threefold-coordinated Ge with two Si and one Ge neighbours and an unpaired dangling bond, near SiO₂ on relaxed Si₀.₅Ge₀.₅(001), 0.5 Å into the Si0.5Ge0.5 from interface 2, total charge +1, reaction: Ge-H + H in a bond of the channel → bare Ge + H2 by HSE (remark: one path at one site in one model; this method missed its lab check) => transition state energy (E_TS) with respect to the isolated neutral DB, gaseous H₂ and a hole at the Si₀.₅Ge₀.₅ valence band edge 1.13 eV, final-state energy minus the summed energies of the lone neutral dangling bond, gas-phase H₂ and a hole at the Si₀.₅Ge₀.₅ valence band edge 0.43 eV